Formula, Space group, Theory, Result
orthorhombic Pd₂Si, "Pnma, No. 62", r2SCAN, mean on-site force constant Φ_ii of Pd 143 N/m; mean on-site force constant Φ_ii of Si 155 N/m
tetragonal Rb₃NiO₂, "P4₂/mnm, No. 136", HSE06, electronic contribution to the dielectric constant 3.19; refraction index 1.79; optical anisotropy Δn 0.032; reflectance in the transparent region below the gap 0.079; clamped-ion polarisability 14.1 Å³ per formula unit